First-principles data

r2SCAN+rVV10 gives rocksalt SnTe [Fm-3m, no. 225] a degree of elongation of the equilibrium particle shape of 1, a flatness of the equilibrium crystal habit of 1, an average surface energy of the equilibrium crystal shape of 0.378 J/m2, a formation energy E_f of 5 nm NPs of -0.191 eV/atom and a Wulff shape sphericity Ψ of 0.97.